Formula	Symmetry	System	Functional	Result
monoclinic Cd4SeTe3	Cm	(100) plane strained biaxially by -1.2%	PET-OMat-S (machine-learned potential)	strain-induced change in total energy 2.165 meV atom⁻¹; average in-plane stress (σxx + σyy)/2 (tensile > 0) -0.833 GPa
PbZrO3	Amm2	+1.6% biaxial strain in the (010) plane, other dimensions held	PET-OMat-S (machine-learned potential)	strain-induced change in total energy 6.055 meV atom⁻¹; average in-plane stress (σxx + σyy)/2 (tensile > 0) 3.794 GPa
orthorhombic InAlAsBi	Pmm2	(100) biaxial strain, ε∥ = -3%, ε⊥ = 0	RPBE	strain-induced change in total energy 19.73 meV atom⁻¹; average in-plane stress (σxx + σyy)/2 (tensile > 0) -3.389 GPa
FeSi-type ruthenium monosilicide	-	(001) plane strained biaxially by -0.75%	r2SCAN	strain-induced change in total energy 1.464 meV atom⁻¹; average in-plane stress (σxx + σyy)/2 (tensile > 0) -2.424 GPa
trigonal W4Se7Te	P3m1	(0001) plane strained biaxially by -3%	SevenNet-0+D3(BJ) (machine-learned potential)	strain-induced change in total energy 25.48 meV atom⁻¹; average in-plane stress (σxx + σyy)/2 (tensile > 0) -6.787 GPa
4H-SiC	P63mc	+2.4% uniaxial strain along [1-100]	MACE-MPA-0 (machine-learned potential)	strain-induced change in total energy 7.821 meV atom⁻¹; uniaxial normal stress (compression negative) 9.955 GPa
W3MoO12	Pmm2	+2.4% uniaxial strain along [010]	PBE	strain-induced change in total energy 5.285 meV atom⁻¹; uniaxial normal stress (compression negative) 5.046 GPa
cubic strontium fluoride	-	(110) plane strained biaxially by -0.5%	WC	strain-induced change in total energy 0.348 meV atom⁻¹; average in-plane stress (σxx + σyy)/2 (tensile > 0) -0.713 GPa
C (carbon)	-	isolated sheet, biaxial in-plane strain ε = +1.2%	PBEsol	strain-induced change in total energy 9.358 meV atom⁻¹; mean in-plane 2D stress (positive = tensile) 4.810 N/m
orthorhombic Cu2TaNbS6	Pmc2_1	ε_[010] = +1.6%, uniaxial	PET-OMAD-S (machine-learned potential)	strain-induced change in total energy 0.684 meV atom⁻¹; uniaxial normal stress (compression negative) 0.696 GPa
Zr2N2O	P1	-4.5% uniaxial strain along [001], other dimensions held	PBE	strain-induced change in total energy 22.04 meV atom⁻¹; uniaxial normal stress (compression negative) -12.02 GPa
orthorhombic KLiTa2O6	Pmm2	+1.6% [010] uniaxial strain, lateral dimensions fixed	PBE	strain-induced change in total energy 3.316 meV atom⁻¹; uniaxial normal stress (compression negative) 5.408 GPa